Relaxed structures from a DFT study of a vacancy of Te in ZnTe (F-43m)

They can include metastable forms and reference structures, such as a clean host or a free molecule. Learned potentials proposed many of the starting structures, and made any amorphous part.

A periodic cell (Te127Zn128, charge +2), relaxed in HSE06:
255
Lattice="-12.2927 12.2927 12.2927 12.2927 -12.2927 12.2927 12.2927 12.2927 -12.2927" pbc="T T T"
Zn 11.909 8.836 -8.837
Te 7.678 7.68 -7.68
Te 13.865 7.648 -7.649
Te 10.721 10.792 -7.649
Zn 6.136 6.138 -6.138
Zn 12.28 6.102 -6.102
Zn 9.175 9.207 -6.102
Te 7.679 4.606 -4.607
Te 13.835 4.594 -4.595
Te 4.608 7.684 -4.61
Te 10.752 7.679 -4.605
Te 7.667 10.763 -4.595
Te 4.608 13.828 -4.61
Zn 6.145 3.073 -3.073
Zn 12.287 3.062 -3.062
Zn 18.429 3.081 -3.081
Zn 9.211 6.138 -3.064
Zn 15.362 6.145 -3.062
Zn 6.135 9.215 -3.062
Zn 3.074 12.287 -3.076
Zn 9.217 12.289 -3.062
Zn 6.154 15.356 -3.082
Zn 12.277 9.204 -3.044
Te 1.572 1.571 -1.571
Te 7.688 1.539 -1.539
Te 13.829 1.534 -1.534
Te 19.97 1.54 -1.54
Te 4.612 4.616 -1.539
Te 10.757 4.61 -1.536
Te 16.901 4.61 -1.535
Te 7.682 7.684 -1.536
Te 13.829 7.679 -1.529
Te 4.606 10.757 -1.534
Te 10.752 10.757 -1.53
Te 7.682 13.829 -1.535
Te 4.613 16.898 -1.54
Zn 6.212 -0.013 0.013
Zn 12.297 -0.002 0.002
Zn 18.41 0.015 -0.016
Zn 3.059 3.14 0.013
Zn 9.23 3.075 0.003
Zn 15.359 3.076 -0.001
Zn 12.291 6.144 0.006
Zn 6.148 6.157 0.003
Zn 3.071 9.224 0.001
Zn 9.216 9.218 0.006
Zn 0.001 12.288 0.002
Zn 6.149 12.287 -0.002
Zn 3.088 15.337 -0.016
Zn 0.012 18.372 0.013
Te 7.723 -1.537 1.536
Te 13.829 -1.537 1.537
Te 19.935 -1.537 1.536
Te 10.763 1.54 1.536
Te 16.895 1.54 1.537
Te 4.644 1.571 1.5
Te 1.536 4.65 1.537
Te 7.698 4.625 1.53
Te 13.829 4.61 1.537
Te 4.613 7.69 1.536
Te 10.759 7.686 1.536
Te 1.536 10.756 1.536
Te 7.682 10.756 1.537
Te 4.613 13.822 1.537
Te 1.536 16.862 1.536
Te -1.572 1.571 1.572
Zn 6.213 -3.06 3.06
Zn 12.297 -3.072 3.071
Zn 18.41 -3.089 3.088
Zn 9.248 0.015 3.089
Zn 15.361 -0.002 3.071
Zn 21.445 -0.013 3.06
Zn 0.013 3.139 3.06
Zn 6.19 3.117 3.086
Zn 12.298 3.076 3.074
Zn 18.428 3.075 3.07
Zn 15.367 6.144 3.067
Zn 3.088 6.175 3.088
Zn 9.23 6.158 3.078
Zn 0.001 9.224 3.071
Zn 6.149 9.226 3.074
Zn 12.294 9.221 3.068
Zn -3.076 12.286 3.074
Zn 3.071 12.288 3.071
Zn 9.216 12.294 3.067
Zn -0.016 15.337 3.089
Zn 6.148 15.355 3.07
Zn 3.06 18.373 3.06
Zn 3.456 0.383 3.456
Te 7.689 -4.612 4.612
Te 13.829 -4.607 4.607
Te 4.644 -1.573 4.644
Te 10.763 -1.537 4.613
Te 16.895 -1.536 4.613
Te 7.687 1.54 4.613
Te 13.828 1.534 4.607
Te 19.969 1.539 4.612
Te 1.5 1.571 4.644
Te -1.539 4.615 4.612
Te 4.613 4.615 4.613
Te 10.756 4.61 4.608
Te 16.901 4.61 4.609
Te -4.61 7.684 4.609
Te 1.535 7.69 4.613
Te 7.682 7.684 4.608
Te 13.828 7.68 4.602
Te -1.534 10.757 4.607
Te 4.606 10.756 4.607
Te 10.752 10.756 4.603
Te -4.61 13.828 4.608
Te 1.537 13.822 4.613
Te 7.682 13.828 4.609
Te -1.541 16.898 4.613
Te 4.612 16.897 4.612
Zn 6.145 -6.146 6.145
Zn 12.287 -6.135 6.135
Zn 9.23 -3.07 6.148
Zn 15.359 -3.074 6.149
Zn 12.298 0.001 6.149
Zn 18.428 -0.003 6.148
Zn -3.073 3.072 6.146
Zn 15.37 3.062 6.135
Zn -6.139 6.138 6.137
Zn 12.296 6.144 6.135
Zn 0.003 6.157 6.148
Zn -3.062 9.215 6.135
Zn 3.074 9.226 6.149
Zn 9.217 9.223 6.135
Zn -0.002 12.287 6.149
Zn 6.134 12.298 6.135
Zn 3.069 15.355 6.148
Zn 3.059 -3.06 6.212
Zn 0.013 -0.013 6.213
Zn 6.19 0.013 6.19
Zn 3.085 3.117 6.19
Zn 9.229 3.081 6.154
Zn 6.154 6.156 6.154
Zn -3.082 15.356 6.154
Te 7.679 -7.68 7.68
Te 13.835 -7.668 7.668
Te 4.612 -4.612 7.689
Te 10.757 -4.609 7.683
Te 1.536 -1.537 7.723
Te 7.698 -1.543 7.698
Te 13.829 -1.537 7.683
Te -1.539 1.539 7.689
Te 4.613 1.54 7.688
Te 10.757 1.535 7.683
Te -4.607 4.606 7.679
Te 1.53 4.625 7.698
Te 7.686 4.613 7.686
Te 13.822 4.595 7.667
Te -7.68 7.68 7.678
Te -1.536 7.684 7.683
Te 4.608 7.684 7.683
Te 10.753 7.68 7.676
Te 7.667 10.75 7.668
Te -4.595 10.763 7.668
Te 1.536 10.756 7.683
Te -1.536 13.828 7.683
Te 4.608 13.828 7.683
Zn 12.28 -9.176 9.176
Zn 9.211 -6.137 9.211
Zn 15.362 -6.135 9.217
Zn 6.147 -3.07 9.23
Zn 12.291 -3.067 9.217
Zn 3.088 0.015 9.248
Zn 9.231 0.005 9.231
Zn 0.003 3.075 9.23
Zn 6.154 3.081 9.229
Zn 12.296 3.062 9.217
Zn -3.064 6.138 9.211
Zn 9.22 6.147 9.22
Zn 15.378 6.103 9.176
Zn 3.077 6.158 9.231
Zn -6.103 9.207 9.176
Zn 0.006 9.218 9.217
Zn 6.135 9.223 9.218
Zn 12.305 9.232 9.153
Zn -3.063 12.289 9.218
Zn 3.066 12.294 9.217
Zn 9.175 12.305 9.176
Te 13.792 7.648 10.722
Te 10.721 10.72 10.721
Te -7.649 10.792 10.722
Te 10.752 -7.678 10.753
Te 7.682 -4.609 10.757
Te 13.829 -4.602 10.752
Te 4.613 -1.537 10.763
Te 10.759 -1.537 10.759
Te 1.536 1.54 10.763
Te 7.682 1.535 10.757
Te 13.828 1.529 10.752
Te -1.536 4.61 10.757
Te 4.608 4.61 10.757
Te 10.753 4.603 10.753
Te -4.605 7.679 10.752
Te 1.535 7.686 10.759
Te 7.676 7.68 10.754
Te -1.53 10.757 10.752
Te 4.602 10.756 10.752
Zn 11.909 -11.91 11.909
Zn -8.837 8.836 11.909
Zn 9.175 -9.176 12.28
Zn 6.135 -6.135 12.288
Zn 12.277 -6.118 12.277
Zn 3.071 -3.071 12.297
Zn 9.216 -3.067 12.291
Zn 0.001 -0.002 12.297
Zn 6.149 0.001 12.299
Zn -3.062 3.062 12.288
Zn 3.074 3.076 12.299
Zn 9.217 3.062 12.296
Zn -6.103 6.102 12.28
Zn 0.006 6.143 12.291
Zn 6.135 6.144 12.296
Zn -3.045 9.204 12.277
Zn 3.068 9.221 12.294
Zn 9.152 9.233 12.306
Te 7.667 -7.668 13.836
Te 4.606 -4.607 13.83
Te 10.752 -4.603 13.83
Te 1.536 -1.537 13.829
Te 7.682 -1.537 13.829
Te -1.534 1.534 13.83
Te 4.606 1.533 13.829
Te 10.752 1.529 13.829
Te -4.595 4.594 13.836
Te 1.536 4.609 13.829
Te 7.667 4.594 13.823
Te 10.721 7.648 13.793
Te -1.53 7.679 13.83
Te 4.602 7.679 13.829
Te -7.649 7.648 13.865
Zn 9.217 -6.136 15.363
Zn 6.149 -3.075 15.36
Zn 3.071 -0.002 15.361
Zn -0.002 3.076 15.36
Zn 6.134 3.062 15.371
Zn -3.063 6.144 15.362
Zn 3.066 6.143 15.367
Zn 9.175 6.102 15.379
Te 4.613 -1.536 16.895
Te 1.537 1.54 16.895
Te -1.536 4.61 16.902
Te 4.608 4.61 16.901
Zn 3.088 -3.089 18.411
Zn -0.016 0.015 18.411
Zn 6.148 -0.003 18.428
Zn -3.082 3.081 18.429
Zn 3.069 3.075 18.428
Te 1.536 -1.537 19.936
Te -1.54 1.54 19.971
Te 4.612 1.539 19.97
Zn 3.06 -0.013 21.446

A periodic cell (Te127Zn128), relaxed in r2SCAN:
255
Lattice="-12.2286 12.2286 12.2286 12.2286 -12.2286 12.2286 12.2286 12.2286 -12.2286" pbc="T T T"
Te 10.673 13.778 -10.667
Te 10.673 10.734 -7.622
Zn 9.142 9.167 -6.095
Te 4.583 7.64 -4.582
Te 10.7 7.646 -4.59
Te 7.63 10.707 -4.579
Te 4.58 13.771 -4.575
Zn 9.172 6.113 -3.058
Zn 15.29 6.125 -3.063
Zn 12.233 9.18 -3.064
Zn 3.055 12.232 -3.052
Zn 9.181 12.237 -3.067
Zn 3.061 6.109 -3.047
Zn 6.108 9.167 -3.048
Zn 6.103 15.31 -3.046
Zn 3.014 18.475 -2.925
Te 4.592 4.577 -1.527
Te 10.709 4.593 -1.531
Te 16.812 4.589 -1.532
Te 1.531 7.638 -1.521
Te 7.644 7.64 -1.528
Te 13.76 7.651 -1.534
Te 4.584 10.701 -1.525
Te 10.699 10.702 -1.533
Te 1.529 13.764 -1.527
Te 7.644 13.765 -1.537
Te 4.576 16.846 -1.516
Te 1.622 20.088 -1.313
Zn 0.079 18.384 -0.058
Zn 3.106 3.052 0.048
Zn 9.186 3.063 0.003
Zn 15.278 3.065 -0.003
Zn 21.371 3.077 -0.004
Zn 0.004 6.108 0.009
Zn 6.122 6.105 0.004
Zn 12.234 6.123 -0.002
Zn 3.061 9.168 0.007
Zn 9.174 9.17 -0.001
Zn 6.121 12.232 -0.005
Zn 3.063 15.295 -0.001
Te 4.561 1.454 1.53
Te 10.708 1.528 1.532
Te 16.802 1.536 1.532
Te 1.53 4.574 1.53
Te 7.634 4.564 1.532
Te 13.756 4.591 1.53
Te 19.858 4.593 1.535
Te -1.529 7.638 1.53
Te 4.592 7.637 1.53
Te 10.696 7.638 1.53
Te 1.525 10.699 1.527
Te 7.645 10.699 1.527
Te 13.754 10.698 1.527
Te 4.592 13.76 1.524
Te 10.696 13.759 1.524
Te 1.53 16.823 1.524
Zn 2.976 -0.64 2.417
Zn 9.167 -0.013 3.044
Zn 21.346 -0.018 3.039
Zn 6.086 3.007 3.038
Zn 3.061 12.229 3.046
Zn 0.004 15.289 3.045
Zn 3.106 18.346 3.006
Zn 15.272 0.01 3.067
Zn 0.079 3.013 3.111
Zn 12.23 3.059 3.063
Zn 18.328 3.063 3.066
Zn -3.047 6.105 3.065
Zn 3.063 6.103 3.054
Zn 9.165 6.1 3.056
Zn 15.284 6.12 3.061
Zn 0 9.168 3.06
Zn 6.122 9.165 3.058
Zn 12.228 9.165 3.058
Zn -3.055 12.227 3.055
Zn 9.174 12.227 3.055
Zn 6.122 15.292 3.05
Zn -0.307 21.083 3.371
Te 1.623 1.308 4.365
Te 4.561 -1.527 4.512
Te 10.708 -1.525 4.585
Te 16.802 -1.525 4.593
Te 7.646 1.52 4.577
Te 19.866 1.531 4.588
Te 13.763 1.552 4.609
Te -1.51 4.558 4.573
Te 4.575 4.552 4.569
Te 10.705 4.589 4.595
Te 16.809 4.596 4.599
Te -4.584 7.634 4.594
Te 1.529 7.633 4.581
Te 7.644 7.632 4.591
Te 13.757 7.645 4.592
Te -1.533 10.696 4.587
Te 4.584 10.696 4.578
Te 10.699 10.695 4.587
Te -4.584 13.754 4.585
Te 1.531 13.759 4.575
Te 7.644 13.757 4.582
Te -1.529 16.816 4.579
Te 4.592 16.82 4.581
Te 1.576 19.848 4.606
Zn 3.016 2.921 5.978
Zn 9.186 -3.054 6.12
Zn 15.278 -3.06 6.122
Zn 3.106 -3.009 6.109
Zn 6.086 -0.019 6.064
Zn 12.23 0.006 6.116
Zn 18.328 0.009 6.12
Zn 0.079 0.054 6.07
Zn 9.169 3.049 6.106
Zn -3.049 3.06 6.117
Zn -6.126 6.126 6.138
Zn 0.006 6.094 6.111
Zn 6.103 6.088 6.099
Zn 12.235 6.114 6.131
Zn -3.063 9.169 6.125
Zn 3.055 9.165 6.106
Zn 9.181 9.161 6.12
Zn -6.107 12.222 6.121
Zn 0.005 12.227 6.103
Zn 6.108 12.23 6.102
Zn 12.233 12.217 6.117
Zn -3.057 15.283 6.113
Zn 3.061 15.289 6.101
Zn 0 18.327 6.127
Zn 15.274 3.1 6.157
Te 4.592 -4.584 7.634
Te 1.53 -1.527 7.631
Te 7.635 -1.525 7.621
Te 13.756 -1.526 7.648
Te -1.51 1.516 7.615
Te 4.576 1.512 7.609
Te 10.705 1.538 7.646
Te 1.545 4.515 7.572
Te -4.584 4.587 7.644
Te 7.644 4.582 7.639
Te -1.523 7.631 7.636
Te 4.58 7.626 7.629
Te 1.527 10.695 7.634
Te 7.63 10.69 7.632
Te -7.637 13.753 7.648
Te -1.519 13.757 7.632
Te 4.583 13.757 7.636
Te 10.7 13.751 7.644
Te -4.583 16.815 7.639
Te 1.535 16.81 7.645
Te 10.709 -4.588 7.65
Te 13.773 4.653 7.709
Te -7.653 7.656 7.674
Te 10.718 7.652 7.666
Te -4.594 10.693 7.661
Te 13.759 10.695 7.652
Zn 6.103 3.042 9.145
Zn 3.045 6.068 9.125
Zn 9.142 12.23 9.148
Zn 9.172 -6.115 9.17
Zn 6.122 -3.053 9.162
Zn 12.233 -3.059 9.18
Zn 3.063 -0.003 9.16
Zn 9.165 -0.001 9.157
Zn 0.006 3.054 9.151
Zn 12.235 3.074 9.171
Zn -3.059 6.119 9.176
Zn 9.179 6.108 9.165
Zn 12.308 9.114 9.212
Zn -6.142 9.188 9.218
Zn 0.001 9.162 9.166
Zn 6.1 9.16 9.162
Zn -9.123 12.178 9.174
Zn -3.043 12.223 9.162
Zn 3.049 12.228 9.16
Zn -6.102 15.28 9.174
Zn -0.001 15.283 9.171
Zn 6.107 15.29 9.164
Te 10.7 -7.648 10.703
Te 7.644 -4.585 10.697
Te 4.592 -1.527 10.694
Te 10.696 -1.527 10.695
Te 1.529 1.524 10.69
Te 7.644 1.534 10.689
Te -1.523 4.579 10.688
Te 4.58 4.572 10.683
Te 10.718 4.61 10.709
Te -4.583 7.649 10.706
Te 1.535 7.616 10.673
Te 7.637 7.637 10.694
Te -1.52 10.694 10.697
Te 4.573 10.693 10.689
Te 10.673 10.663 10.676
Te -10.653 13.778 10.677
Te -4.549 13.77 10.685
Te 1.53 13.757 10.698
Te 7.632 13.756 10.698
Te -7.668 10.696 10.772
Zn 6.108 -6.105 12.224
Zn 9.174 -3.058 12.227
Zn 3.061 -3.05 12.225
Zn 0 0.003 12.225
Zn 6.122 0.001 12.222
Zn 12.228 0.001 12.222
Zn 3.055 3.049 12.222
Zn -3.063 3.068 12.226
Zn 9.181 3.063 12.218
Zn 0.001 6.109 12.219
Zn 6.1 6.105 12.217
Zn -6.142 6.161 12.245
Zn -3.061 9.182 12.239
Zn 3.043 9.158 12.215
Zn 9.118 9.186 12.243
Zn -0.001 12.227 12.227
Zn 6.081 12.239 12.215
Zn -6.097 12.263 12.191
Zn -9.247 9.819 12.877
Te 7.63 4.575 13.747
Te 10.673 7.619 13.72
Te 4.584 -4.582 13.758
Te 7.645 -1.53 13.755
Te 4.584 1.521 13.753
Te 10.699 1.53 13.753
Te -4.594 4.604 13.75
Te 1.527 4.577 13.752
Te -1.52 7.64 13.751
Te 4.573 7.632 13.75
Te -7.667 7.714 13.753
Te -4.595 10.699 13.756
Te 1.531 10.698 13.755
Te 7.595 10.698 13.755
Zn 6.122 -3.062 15.289
Zn 3.061 -0.011 15.286
Zn 0.005 3.046 15.284
Zn 6.108 3.045 15.287
Zn -3.043 6.105 15.28
Zn 3.049 6.103 15.285
Zn 9.142 6.091 15.287
Zn -6.097 9.134 15.319
Zn -0.001 9.17 15.284
Zn 6.08 9.158 15.296
Te 4.592 -1.533 16.817
Te 1.531 1.518 16.816
Te -1.519 4.575 16.814
Te 4.583 4.579 16.814
Te -4.549 7.628 16.827
Te 1.53 7.641 16.813
Te 7.632 7.641 16.813
Zn 3.061 3.044 18.345
Zn -3.057 3.056 18.34
Zn -6.102 6.117 18.337
Zn -0.001 6.114 18.34
Zn 6.107 6.107 18.347
Zn 3.063 -3.058 18.352
Te -4.583 4.582 19.872
Te 1.535 4.588 19.866
Zn 0 3.071 21.383
Zn -0.306 0.313 24.141

A periodic cell (Te127Zn128), relaxed in HSE06:
255
Lattice="-12.2927 12.2927 12.2927 12.2927 -12.2927 12.2927 12.2927 12.2927 -12.2927" pbc="T T T"
Zn 11.968 8.904 -8.895
Te 10.729 10.801 -7.657
Te 7.688 13.836 -7.685
Zn 6.144 6.147 -6.146
Zn 9.199 9.219 -6.127
Te 7.685 4.613 -4.612
Te 10.759 7.682 -4.612
Te 7.677 10.764 -4.604
Te 4.605 19.975 -4.607
Zn 6.142 3.086 -3.069
Zn 12.289 3.066 -3.061
Zn 18.463 3.062 -3.06
Zn 9.218 6.147 -3.071
Zn 15.375 6.157 -3.08
Zn 6.143 9.219 -3.07
Zn 12.302 9.224 -3.078
Zn 9.23 12.297 -3.076
Zn 6.152 15.358 -3.079
Te 4.624 4.649 -1.552
Te 1.536 1.517 -1.47
Te 7.677 1.543 -1.534
Te 13.832 1.535 -1.53
Te 20.007 1.528 -1.522
Te 10.754 4.611 -1.534
Te 16.911 4.612 -1.544
Te 7.691 7.693 -1.537
Te 13.832 7.683 -1.539
Te 4.609 10.758 -1.537
Te 10.765 10.759 -1.54
Te 7.687 13.827 -1.537
Te 4.61 16.892 -1.537
Zn 6.143 0.049 0.049
Zn 12.29 0.004 0.009
Zn 18.449 0.007 0.001
Zn 3.109 3.091 -0.037
Zn 9.211 3.081 0.005
Zn 15.37 3.081 -0.003
Zn 0.011 6.142 0.012
Zn 12.293 6.149 0.001
Zn 6.154 6.161 0.004
Zn 3.073 9.219 0
Zn 9.229 9.225 0
Zn 6.155 12.285 -0.001
Zn 3.085 15.332 -0.012
Zn 0.017 18.386 0.017
Zn 6.172 18.406 -0.003
Zn 0.635 -0.064 0.636
Te 7.672 -1.534 1.54
Te 19.985 -1.534 1.534
Te -1.471 1.517 1.536
Te 4.542 1.518 1.537
Te 10.751 1.543 1.539
Te 16.906 1.543 1.534
Te 1.536 4.601 1.536
Te 7.665 4.604 1.542
Te 13.829 4.612 1.537
Te 4.611 7.691 1.542
Te 10.753 7.68 1.54
Te 1.536 10.759 1.537
Te 7.69 10.755 1.541
Te 13.829 10.753 1.537
Te 4.618 13.817 1.542
Te 1.536 16.854 1.537
Te 7.693 16.888 1.546
Te 4.635 19.945 1.57
Zn 2.435 -0.066 2.436
Zn 21.515 0.049 3.025
Zn 12.29 -3.072 3.077
Zn 6.103 -2.991 3.128
Zn 9.209 0.006 3.072
Zn 15.368 0.004 3.064
Zn 6.1 3.048 3.055
Zn -0.038 3.092 3.11
Zn 12.287 3.081 3.076
Zn 18.447 3.081 3.068
Zn 3.061 6.142 3.061
Zn 9.207 6.142 3.074
Zn 15.365 6.149 3.073
Zn 0 9.219 3.073
Zn 6.149 9.22 3.081
Zn 12.288 9.22 3.076
Zn 3.084 12.279 3.084
Zn 9.226 12.291 3.079
Zn -0.013 15.332 3.085
Zn 6.153 15.351 3.084
Zn 3.056 18.386 3.056
Te 4.394 -1.441 4.395
Te 1.536 1.518 4.543
Te 7.656 -4.591 4.598
Te 13.826 -4.613 4.612
Te 10.747 -1.536 4.606
Te 16.906 -1.533 4.601
Te 7.651 1.528 4.595
Te 13.826 1.535 4.604
Te -1.552 4.649 4.625
Te 4.602 4.613 4.602
Te 10.746 4.612 4.617
Te 16.903 4.612 4.607
Te 1.541 7.691 4.611
Te 7.688 7.689 4.621
Te 13.826 7.683 4.613
Te -1.537 10.758 4.61
Te 4.634 10.763 4.634
Te 10.759 10.757 4.619
Te 1.542 13.817 4.619
Te 7.694 13.824 4.625
Te -1.537 16.892 4.61
Te 4.613 16.898 4.613
Te 1.57 19.945 4.636
Te -4.608 19.975 4.606
Zn 6.014 -0.04 6.015
Zn 9.2 -3.067 6.145
Zn 15.365 -3.068 6.137
Zn 3.128 -2.992 6.103
Zn 0.048 0.049 6.143
Zn 12.287 -0.002 6.139
Zn 18.442 0.004 6.135
Zn 3.054 3.048 6.1
Zn -3.07 3.086 6.142
Zn 9.194 3.062 6.134
Zn 15.368 3.066 6.135
Zn -6.147 6.147 6.144
Zn 6.139 6.145 6.14
Zn -3.071 9.219 6.144
Zn 12.292 -6.151 6.158
Zn 6.15 -6.137 6.151
Zn 0.004 6.161 6.154
Zn 12.282 6.157 6.154
Zn 3.081 9.221 6.15
Zn 9.22 9.226 6.166
Zn 15.355 9.224 6.151
Zn -0.001 12.285 6.156
Zn 6.19 12.281 6.19
Zn -3.08 15.358 6.152
Zn 3.083 15.351 6.154
Zn -0.003 18.406 6.172
Te 7.615 -1.52 7.616
Te 7.685 -7.681 7.685
Te 13.824 -7.689 7.701
Te 4.598 -4.591 7.657
Te 10.745 -4.604 7.677
Te 16.903 -4.6 7.674
Te 1.539 -1.534 7.673
Te 13.825 -1.537 7.676
Te -1.535 1.543 7.677
Te 4.595 1.528 7.651
Te 10.74 1.532 7.671
Te 16.903 1.534 7.678
Te -4.613 4.613 7.686
Te 1.541 4.604 7.665
Te 7.68 4.612 7.681
Te 13.819 4.595 7.672
Te -1.538 7.693 7.692
Te 4.62 7.689 7.688
Te 10.767 7.702 7.709
Te -4.605 10.764 7.677
Te 1.54 10.755 7.69
Te -7.686 13.836 7.689
Te -1.538 13.827 7.688
Te 4.625 13.824 7.695
Te 1.545 16.888 7.694
Te 7.75 10.773 7.75
Zn 9.225 -6.148 9.226
Zn 15.361 -6.131 9.211
Zn 6.144 -3.067 9.2
Zn 12.284 -3.072 9.216
Zn 3.072 0.006 9.21
Zn 9.175 -0.011 9.176
Zn 15.366 -0.008 9.21
Zn 0.005 3.081 9.211
Zn 6.133 3.062 9.195
Zn 12.282 3.059 9.212
Zn -3.071 6.147 9.219
Zn 3.073 6.142 9.208
Zn 15.368 6.114 9.194
Zn 9.215 6.155 9.215
Zn -6.127 9.219 9.2
Zn 0 9.225 9.229
Zn 6.165 9.226 9.221
Zn -3.077 12.297 9.231
Zn 3.078 12.291 9.226
Zn 12.309 -9.245 9.266
Zn 12.237 9.301 9.263
Zn 9.351 12.252 9.352
Te 7.677 -4.604 10.746
Te 4.606 -1.536 10.748
Te 10.731 -1.53 10.732
Te 7.67 1.532 10.741
Te 13.823 1.525 10.748
Te 4.616 4.612 10.747
Te 13.795 7.653 10.731
Te -7.657 10.801 10.73
Te 10.763 -7.679 10.763
Te 13.824 -4.601 10.755
Te 1.539 1.543 10.752
Te -1.535 4.611 10.755
Te 10.752 4.605 10.753
Te -4.613 7.682 10.76
Te 1.539 7.68 10.754
Te 7.709 7.702 10.768
Te -1.541 10.759 10.765
Te 4.618 10.757 10.76
Te 10.971 10.852 10.972
Zn -8.895 8.904 11.969
Zn 9.262 9.301 12.237
Zn 9.265 -9.245 12.31
Zn 6.158 -6.151 12.292
Zn 3.077 -3.072 12.29
Zn 9.215 -3.072 12.285
Zn 0.008 0.004 12.291
Zn 6.139 -0.002 12.287
Zn 12.281 -0.014 12.282
Zn -3.062 3.066 12.29
Zn 3.075 3.081 12.288
Zn 9.212 3.059 12.282
Zn 0 6.149 12.293
Zn 6.153 6.157 12.283
Zn -3.078 9.224 12.303
Zn 3.075 9.22 12.289
Te 7.7 -7.689 13.824
Te 4.612 -4.613 13.827
Te 10.754 -4.601 13.824
Te 7.675 -1.537 13.825
Te -1.531 1.535 13.832
Te 4.603 1.535 13.827
Te 10.747 1.525 13.824
Te 1.536 4.612 13.829
Te 7.672 4.595 13.82
Te -1.54 7.683 13.832
Te 4.612 7.683 13.826
Te 10.73 7.653 13.796
Te 1.536 10.753 13.829
Zn 9.211 -6.131 15.361
Zn 6.136 -3.068 15.366
Zn 3.064 0.004 15.368
Zn 9.209 -0.008 15.367
Zn -0.003 3.081 15.371
Zn 6.134 3.066 15.369
Zn 3.072 6.149 15.365
Zn 9.194 6.114 15.368
Zn -3.081 6.157 15.375
Zn 6.151 9.224 15.356
Te 7.673 -4.6 16.903
Te 4.6 -1.533 16.906
Te 1.533 1.543 16.907
Te 7.678 1.534 16.903
Te -1.544 4.612 16.912
Te 4.607 4.612 16.903
Zn 0 0.007 18.449
Zn 6.134 0.004 18.442
Zn 3.067 3.081 18.447
Zn -3.061 3.062 18.464
Te 1.533 -1.534 19.986
Te -1.523 1.528 20.008
Zn 3.024 0.049 21.515
